First-principles data

r2SCAN predicts that MgRhCuSn (space group F$\bar{4}$3m) has a formation enthalpy of -0.32 eV per atom. r2SCAN gives Hf$_{13}$Ta$_{3}$N$_{16}$ (space group Pm$\bar{3}$m) a formation enthalpy of -1.71 eV per atom. r2SCAN gives Fe6CoAu2 (space group I4/mmm) a formation enthalpy of -0.04 eV per atom. r²SCAN+rVV10 predicts that calcium pyroarsenate (space group C2) has a formation enthalpy of -2.31 eV per atom. r2SCAN gives RbAgHfSeS$_{2}$ (space group P2$_{1}$/m) a formation enthalpy of -1.36 eV per atom. r2SCAN predicts that lutetium molybdate (space group C2/c) has a formation enthalpy of -2.70 eV per atom. r²SCAN+U gives Ca$_{6}$Ti$_{5}$H$_{4}$O$_{14}$ (space group P1) (no spin) a formation enthalpy of -2.82 eV per atom. PBEsol gives naquite (iron monosilicide) a formation enthalpy of -0.62 eV per atom. As measured, FeSi (P213) has a formation enthalpy of -19 kcal/mol (298 K). r2SCAN gives YPuN$_{2}$ (space group R$\bar{3}$m) a formation enthalpy of -1.75 eV per atom. HSE06+D3 predicts that boron monoselenide (space group P6$_{3}$/mmc) has a formation enthalpy of -0.23 eV per atom. r²SCANh gives Ag16RhB15O32 (space group P1) a formation enthalpy of -1.55 eV per atom. r²SCAN+rVV10 gives NaTaSeS (space group P6$_{3}$mc) a formation enthalpy of -1.24 eV per atom. r2SCAN gives LaThGe$_{2}$ (space group Cmcm) a formation enthalpy of -0.89 eV per atom. r2SCAN gives KSr$_{4}$GdYAl(BO$_{3}$)$_{6}$ (space group P1) a formation enthalpy of -3.09 eV per atom. r2SCAN gives Ca4Nb2O9 (space group P21/c) a formation enthalpy of -3.24 eV per atom. r²SCAN+rVV10 gives GeSi$_{11}$C$_{12}$ (space group P31m) a formation enthalpy of -0.26 eV per atom. r²SCAN+rVV10 predicts that BiAsTe3 (space group Fdd2) has a formation enthalpy of -0.12 eV per atom. r²SCAN+rVV10 predicts that HgIn$_{4}$As$_{4}$Se (space group R3m) has a formation enthalpy of -0.34 eV per atom. r2SCAN predicts that Bi4V2O11 (space group P21/c) has a formation enthalpy of -1.88 eV per atom. r²SCAN+rVV10 predicts that Ta4S (space group P4/nmm) has a formation enthalpy of -0.43 eV per atom. r2SCAN gives Ti3Co4Al8 (space group Fm-3m) a formation enthalpy of -0.52 eV per atom. r2SCAN gives Li3Mn3O8 (space group P4332) a formation enthalpy of -2.07 eV per atom. r2SCAN gives SrMgO$_{2}$ (space group Pnma) a formation enthalpy of -2.89 eV per atom. r2SCAN gives (NH4)4KMgZn6In2F21 (space group C2) a formation enthalpy of -1.85 eV per atom. r2SCAN predicts that PbZr$_{2}$O$_{2}$ (space group I4/mmm) has a formation enthalpy of -2.29 eV per atom. HSE06 gives AgBiOTe (space group P4/nmm) a formation enthalpy of -0.56 eV per atom. PBEsol predicts that potassium trithiostannate (space group P$\bar{1}$) has a formation enthalpy of -0.93 eV per atom. r²SCAN+rVV10 gives AgHBrF (space group Cmc21) a formation enthalpy of -1.01 eV per atom. r²SCAN+rVV10 predicts that AcBiSc14Te14 (space group Cmcm) has a formation enthalpy of -1.31 eV per atom. r2SCAN gives Na$_{2}$BiSbO$_{6}$ (space group Pnn2) a formation enthalpy of -1.51 eV per atom. r2SCAN predicts that Ag$_{2}$Au$_{3}$Sc$_{5}$O$_{10}$ (space group Cmcm) has a formation enthalpy of -2.47 eV per atom. r2SCAN gives MnPtSi (space group Pnma) a formation enthalpy of -0.67 eV per atom.